First-principles data

Calculations on the surface reaction SiClCH₂CHCH₂(a) → CH₂CHCH₂(a) + SiCl(a) over Si-terminated PtSi(011) (axes b < a < c) with rev-vdW-DF2 (remark: the barrier may be far too high, as the path may not begin at the reactant's lowest pose) yield a carbon-silicon distance in the activated complex (bond being broken) of 2.69 Å, a TS imaginary mode frequency with a frozen slab (absolute value) of 61 cm^-1, a transition-state net Bader charge of the adsorbate of -0.12 e and a ZPE(TS) − ZPE(reactant state) of -0.03 eV.

With rev-vdW-DF2, we obtain for the transfer of SiCl from adsorbed cyclo[C(CH$_{2}$CH$_{3}$)(SiCl)CHCHCHCH] to the Ni-terminated δ-Ni$_{2}$Si(100) surface (axes b < a < c) to leave adsorbed ethylcyclopentadienyl (remark: a lower path, on which other bonds change too, may exist) a carbon-silicon distance in the activated complex (bond being broken) of 3.03 Å, a TS imaginary mode frequency with a frozen slab (absolute value) of 126 cm^-1, a transition-state net Bader charge of the adsorbate of -0.37 e and a ZPE(TS) − ZPE(reactant state) of -0.12 eV.

Calculations on the reaction cyclo[C(CH2CH3)(SiCl)CHCHCHCH]* → (EtCp)* + SiCl* on Ni/Si-terminated NiSi(111) with rev-vdW-DF2 yield a carbon-silicon distance in the activated complex (bond being broken) of 2.90 Å, a TS imaginary mode frequency with a frozen slab (absolute value) of 30 cm^-1, a transition-state net Bader charge of the adsorbate of -0.86 e and a ZPE(TS) − ZPE(reactant state) of -0.03 eV.

With rev-vdW-DF2, we obtain for bond cleavage in SiHCH$_{3}$* yielding CH$_{3}$* and SiH* on a hexagonal MoSi$_{2}$(10$\bar{1}$1) surface terminated by Si atoms a carbon-silicon distance in the activated complex (bond being broken) of 2.20 Å, a TS imaginary mode frequency with a frozen slab (absolute value) of 220 cm^-1, a transition-state net Bader charge of the adsorbate of -0.22 e and a ZPE(TS) − ZPE(reactant state) of 0.00 eV.

With rev-vdW-DF2, we obtain for SiClCH₃* dissociation to CH₃* + SiCl* on Si-terminated WSi₂(112) (tetragonal phase) (remark: the surface itself rearranges; a much lower path may exist) a carbon-silicon distance in the activated complex (bond being broken) of 2.11 Å, a TS imaginary mode frequency with a frozen slab (absolute value) of 132 cm^-1, a transition-state net Bader charge of the adsorbate of -0.30 e and a ZPE(TS) − ZPE(reactant state) of -0.04 eV.

Calculations on SiHCH$_{3}$* → CH$_{3}$* + SiH* on Si-terminated Mo$_{3}$Si(110) with rev-vdW-DF2 yield a carbon-silicon distance in the activated complex (bond being broken) of 2.23 Å, a TS imaginary mode frequency with a frozen slab (absolute value) of 209 cm^-1, a transition-state net Bader charge of the adsorbate of -0.42 e and a ZPE(TS) − ZPE(reactant state) of -0.05 eV.

Calculations on the reaction SiCH3* + H* → CH4* + Si* on Si-terminated C54-TiSi2(111) with rev-vdW-DF2 yield a carbon-silicon distance in the activated complex (bond being broken) of 2.16 Å, a C-H bond length in the transition state (forming bond) of 1.37 Å, a TS imaginary mode frequency with a frozen slab (absolute value) of 1331 cm^-1, a transition-state net Bader charge of the adsorbate of -0.21 e and a ZPE(TS) − ZPE(reactant state) of -0.09 eV.

Calculations on decomposition of adsorbed SiFCH$_{3}$ to adsorbed CH$_{3}$ and adsorbed SiF on the Ru(0001) surface with rev-vdW-DF2 yield a carbon-silicon distance in the activated complex (bond being broken) of 2.29 Å, a TS imaginary mode frequency with a frozen slab (absolute value) of 162 cm^-1, a transition-state net Bader charge of the adsorbate of 0.28 e and a ZPE(TS) − ZPE(reactant state) of -0.03 eV.